Simulation summary

* Sr3Fe2TiO9 (space group #123): r²SCAN+U formation energy from the elements -2.64 eV atom⁻¹
* GdHf3Ti7TaO24 (space group #6): DFT-r2SCAN formation energy from the elements -3.45 eV atom⁻¹
* 1T-hafnium ditelluride (space group #164): r²SCAN+D4 formation energy from the elements -0.99 eV atom⁻¹
* Sr3N2H4 (space group #12): DFT-r2SCAN formation energy from the elements -0.73 eV atom⁻¹
* LiMgBeSi2B11 (space group #36): DFT-r2SCAN formation energy from the elements -0.14 eV atom⁻¹
* Zr8Sn15TcO47F (space group P1): DFT-r2SCAN formation energy from the elements -2.38 eV atom⁻¹
* ordered Rb0.5Na0.5YO2 (space group #187): DFT-r2SCAN formation energy from the elements -2.98 eV atom⁻¹
* YSiTe3 (space group P21/c): r²SCAN+rVV10 formation energy from the elements -0.87 eV atom⁻¹
* Cu2HgSnTe4 (space group Pnma): r²SCAN+rVV10 formation energy from the elements -0.12 eV atom⁻¹
* WMoSe2S2 (space group Cmc21): HSE06+D3 formation energy from the elements -0.78 eV atom⁻¹
* Tl4TiS4 (space group #11): r²SCAN+rVV10 formation energy from the elements -0.81 eV atom⁻¹
* BeGa2O4 (space group Pnma): r²SCAN+rVV10 formation energy from the elements -2.40 eV atom⁻¹